Simulation summary

With DD-RSH-CAM, we obtain for a H substitutional on Te in zinc-blende CdTe (space group F-43m) a distance from the H atom to its nearest neighbour, Cd (charge +1) of 1.97 Å, a displacement of the H atom from the lattice site (charge +1) of 0.98 Å, a distance from the H atom to its nearest neighbour, Cd (charge -1) of 1.89 Å and a displacement of the H atom from the lattice site (charge -1) of 1.47 Å.